At the HSE06 level, orthorhombic ordered Ga₀.₅Al₀.₅BP₂ [Amm2] (biaxially strained by -2% in the (001) plane) shows a largest P–ligand distance in the first coordination shell of 2.298 Å and a strain along the (001) plane normal of 1.172 %.

According to r²SCAN, monoclinic ordered MgSiP₀.₅Sb₀.₅As [C2] (biaxially strained by +1.5% in the (001) plane) has a largest P–ligand distance in the first coordination shell of 2.554 Å and a strain along the (001) plane normal of -1.115 %.

At the r²SCAN level, monoclinic IrSbP [P2₁/c] (biaxially strained by +3% in the (001) plane) shows a largest P–ligand distance in the first coordination shell of 2.612 Å and a strain along the (001) plane normal of -1.367 %.

According to r²SCAN, Ga2Al2N3P [Cmm2] (+1.5% biaxial strain in the (001) plane) has a largest P–ligand distance in the first coordination shell of 2.233 Å and a strain along the (001) plane normal of -1.593 %.

According to r²SCAN, orthorhombic ordered In₀.₂Ga₀.₂Al₀.₆P [Imm2] (biaxially strained by -1% in the (001) plane) has a largest P–ligand distance in the first coordination shell of 2.516 Å and a strain along the (001) plane normal of 0.973 %.

According to r2SCAN+D3(BJ), black P [Cmce] has a largest P–ligand distance in the first coordination shell of 2.246 Å.

According to r²SCAN, orthorhombic ordered AlP₀.₄As₀.₄Sb₀.₂ [Imm2] (at a pressure of 4 GPa) has a largest P–ligand distance in the first coordination shell of 2.367 Å and a volume change of -4.620 %.

According to PBEsol, orthorhombic Ga₂AlN₂P [Imm2] (biaxially strained by +0.8% in the (001) plane) has a largest P–ligand distance in the first coordination shell of 2.317 Å and a strain along the (001) plane normal of -0.883 %.